{"formula": "the reaction SiH4* → SiH3* + H* on Ru(0001) precovered with 11.8 F per nm²", "case": "1.02 nm² cell", "xc": "harmonic transition-state theory on optB88-vdW//rev-vdW-DF2", "remark": "the same calculation in rev-vdW-DF2 missed its lab check on clean surfaces' barriers; the barrier may be too high, as the path starts above the reactants' lowest state; the layer rearranges into a higher form than its reference, and a lower one may exist; a lower path, on which other bonds change too, may exist; the barrier may be too low, as DFT didn't follow the whole path", "200 °C forward rate constant, log10(k/s⁻¹)": 4.3, "300 °C forward rate constant, log10(k/s⁻¹)": 6.0, "400 °C forward rate constant, log10(k/s⁻¹)": 7.1}
{"formula": "CHCCHCCHO* → CHCCHCCO* + H* on Rh(100)", "xc": "harmonic transition-state theory on optB88-vdW//rev-vdW-DF2", "remark": "the same calculation in rev-vdW-DF2 missed its lab check on barriers", "200 °C forward rate constant, log10(k/s⁻¹)": 5.7, "300 °C forward rate constant, log10(k/s⁻¹)": 7.2, "400 °C forward rate constant, log10(k/s⁻¹)": 8.2, "lg(k_rev/s⁻¹) at 300 °C, site-normalised, unit coverages": 5.3}
{"formula": "CHCHCCHO* → CHCHCCH* + O* on Ir(100)", "xc": "harmonic transition-state theory on optB88-vdW//rev-vdW-DF2", "remark": "the same calculation in rev-vdW-DF2 missed its lab check on barriers; the barrier may be too low, as DFT didn't follow the whole path", "200 °C forward rate constant, log10(k/s⁻¹)": 2.3, "300 °C forward rate constant, log10(k/s⁻¹)": 4.2, "400 °C forward rate constant, log10(k/s⁻¹)": 5.6, "lg(k_rev/s⁻¹) at 300 °C, site-normalised, unit coverages": 3.5}